formula  space group  case  method  remark  result
In2Ga5P3Sb4  No. 8  tellurium substitutional on phosphorus (next to 4 In), 1 of 9 replaced  DFT-r2SCAN  -  unit-cell edge length a 7.355 Å; unit cell dimension b 4.278 Å; c-axis length 24.40 Å; average nearest-neighbor distance at the 4-coordinate dopant site 2.895 Å; ΔV/V (per-atom volumes) 2.354 %
ZrTa7C4  No. 156  -  HSEsol  -  calculated energy band gap 0.00 eV
Ru2IrCo2  No. 160  -  PET-OMat-S (machine-learned potential)  -  incompressibility 232 GPa
Ga4Al4Se7S  No. 156  neutral antisite selenium on the gallium sublattice (site 1 of 4), 48-atom simulation cell  HSE06+D3(BJ)  doubtful  total magnetization of the cell 0.500 μB; maximum local spin moment 0.196 μB
Hf4SeS  No. 187  neutral interstitial oxygen atom, pure-element reservoirs, 24-atom supercell  DFT-r2SCAN  doubtful  ΔE_f -5.21 eV
SnTe5  No. 10  (100) slab, slab thickness = 5.5 Å  DFT-HSE06  -  calculated energy band gap 0.42 eV
Hf5ZrN4O6  No. 8  neutral missing nitrogen atom (site 1 of 4), pure-element reservoirs, 32-atom supercell  AM05  doubtful: it includes the strain energy of another functional's geometry  ΔE_f 4.99 eV
Hf2TaAu  No. 123  -  DFT-PBEsol  -  single-crystal elastic constant C44 83.26 GPa